First-principles data

Compound; System; Method; Length of the new Ni-N bond in the product [Å]
α-cristobalite SiO2(101) with single silanols (one OH per surface Si) at 4.9 per nm²; "reaction O-Ni(acac)* + N2H4 → O-Ni(NHNH2)* + Hacac (co-reactant's ligand exchange; following O-H* + Ni(acac)2 → O-Ni(acac)* + Hacac; the grafted Ni is bonded to one O and one OH of the surface), A = 1.63 nm² per surface cell"; r²SCAN+rVV10; 1.82